DFT results

Pt-Co compound PtCo$_8$ (space group I4/mmm) / PBEsol+DMFT / largest lasting moment of a d shell in the paramagnet 0.753 μB / largest instantaneous moment of a d shell 1.620 μB / mass enhancement of the quasiparticles 2.175
Mo-Co-Ni compound Mo$_2$CoNi (space group I4/mmm) / PBEsol+DMFT / largest lasting moment of a d shell in the paramagnet 0.487 μB / largest instantaneous moment of a d shell 1.760 μB / mass enhancement of the quasiparticles 1.629
calcium zinc ruthenium oxide Ca$_3$Zn$_5$Ru$_2$O$_{12}$ (space group R32) / PBEsol+DMFT / largest lasting moment of a d shell in the paramagnet 1.688 μB / largest instantaneous moment of a d shell 2.042 μB
cubic perovskite MoBaO$_3$ (space group Pm$\bar{3}$m), tellurium incorporated on the molybdenum sublattice (Te$_{\mathrm{Mo}}$), 12.5% Te / PBEsol+DMFT / largest lasting moment of a d shell in the paramagnet 1.050 μB / largest instantaneous moment of a d shell 1.952 μB
cobalt zinc carbide Co$_3$ZnC (space group R$\bar{3}$m) / PBEsol+DMFT / largest lasting moment of a d shell in the paramagnet 0.442 μB / largest instantaneous moment of a d shell 1.471 μB
MgCr2Te4 (space group Fd-3m) / PBEsol+DMFT / largest lasting moment of a d shell in the paramagnet 3.434 μB / largest instantaneous moment of a d shell 3.624 μB
Cr-Co compound CrCo$_2$ (space group Cmcm) / PBEsol+DMFT / largest lasting moment of a d shell in the paramagnet 0.223 μB / largest instantaneous moment of a d shell 2.026 μB / mass enhancement of the quasiparticles 1.462
palladium nickel telluride Pd$_9$Ni$_2$Te (space group P4/mmm), neutral tellurium antisite on the palladium site (Te$_{\mathrm{Pd}}$) (site 4 of 4), 24-atom cell / PBEsol+DMFT / largest lasting moment of a d shell in the paramagnet 0.741 μB / largest instantaneous moment of a d shell 1.052 μB
(0001)-oriented Co surface (space group P6/mmm), 10.4 Å film / PBEsol+DMFT / largest lasting moment of a d shell in the paramagnet 1.521 μB / largest instantaneous moment of a d shell 1.854 μB / mass enhancement of the quasiparticles 2.726
iridium cobalt germanide IrCoGe$_2$ (space group P4/mmm), (110) face, 6.2 Å film / PBEsol+DMFT / largest lasting moment of a d shell in the paramagnet 0.416 μB / largest instantaneous moment of a d shell 1.438 μB / mass enhancement of the quasiparticles 1.415
Fe2NiB2 (space group P4/mbm), Li substituting for Ni, 1 in 8 / PBEsol+DMFT / largest lasting moment of a d shell in the paramagnet 0.794 μB / largest instantaneous moment of a d shell 1.877 μB
silver manganese iodide Ag$_2$MnI$_4$ (space group P$\bar{4}$2m), gallium incorporated on the manganese sublattice (Ga$_{\mathrm{Mn}}$), 1 in 4 / PBEsol+DMFT / largest lasting moment of a d shell in the paramagnet 4.852 μB / largest instantaneous moment of a d shell 4.867 μB